Calculated properties

Crystal & Space group & Theory & Remark & Result \\
\hline
monoclinic Ca2TaMoO6 & P21/c & r2SCAN+U & - & site-averaged Mo spin moment (incl. induced contributions) 3 μB \\
hexagonal GdZn3As3 & P63/mmc & r2SCAN meta-GGA & - & site-averaged Gd spin moment (incl. induced contributions) 7 μB \\
LaCuFeO4(O2) & P1 & r2SCAN meta-GGA & - & site-averaged Fe spin moment (incl. induced contributions) 4.91 μB \\
monoclinic BaFe2F8 & C2 & r2SCAN+U & - & site-averaged Fe spin moment (incl. induced contributions) 5 μB \\
monoclinic Sr4GdBiO8 & P2/m & r2SCAN meta-GGA & - & site-averaged Gd spin moment (incl. induced contributions) 7 μB \\
K2EuSiSe5 & P21/c & r2SCAN+U & - & site-averaged Eu spin moment (incl. induced contributions) 6.97 μB \\
cubic Fr2KMoF6 & Fm-3m & r2SCAN+U & - & site-averaged Mo spin moment (incl. induced contributions) 3 μB \\
melilite-type K2CoV2O7 & - & r2SCAN+U & - & site-averaged Co spin moment (incl. induced contributions) 3 μB \\
tetragonal Li2FeI4 & P-42m & r2SCAN+U+rVV10 & - & site-averaged Fe spin moment (incl. induced contributions) 4 μB \\
monoclinic Ca4FeO5 & C2/m & r2SCAN+U & - & site-averaged Fe spin moment (incl. induced contributions) 4 μB \\
tetragonal Bi2ZnMnO6 & P4mm & r2SCAN+U & - & site-averaged Mn spin moment (incl. induced contributions) 3 μB \\
antiperovskite Ti3InN & - & r2SCAN meta-GGA & With all its spins parallel, the crystal lies 8.0 meV per spin above this order in r2SCAN, which is far more than in the model. So its spins don't follow the model, and none of these values can be relied on & site-averaged Ti spin moment (incl. induced contributions) 0.53 μB \\
orthorhombic MnScInTe3 & Pnma & r2SCAN meta-GGA & - & site-averaged Mn spin moment (incl. induced contributions) 4.82 μB \\
orthorhombic EuCuScSeS2 & Cmcm & r2SCAN+U & - & site-averaged Eu spin moment (incl. induced contributions) 6.98 μB \\
cubic Ti6InSb & Pm-3 & r2SCAN meta-GGA & - & site-averaged Ti spin moment (incl. induced contributions) 1.16 μB \\
Na6MnF8 & Fm-3m & r2SCAN+U & - & site-averaged Mn spin moment (incl. induced contributions) 5 μB \\